Compound  Case  Functional  Remark  Result
gaseous MoCl3(NCMe)2⁺  triplet, cation of: bis(acetonitrile)trichloromolybdenum  ωB97X-D3(BJ)  -  zero-point energy 2.711 eV
gaseous FSO3H⁺  doublet, cation of: fluorosulfonic acid  ωB97X-D3(BJ)  -  zero-point energy 0.680 eV; lowest harmonic wavenumber 130 cm-1; highest harmonic wavenumber 3628 cm-1
gaseous AsH2(OMe)⁺  doublet, cation of: methoxyarsine  ωB97X-D3(BJ)  -  zero-point energy 1.581 eV; lowest harmonic wavenumber 104 cm-1; highest harmonic wavenumber 3203 cm-1
gaseous SeH(OiPr)⁺  doublet, cation of: hydrido(isopropoxo)selenium  ωB97X-D3(BJ)  the ion is at best metastable  zero-point energy 2.908 eV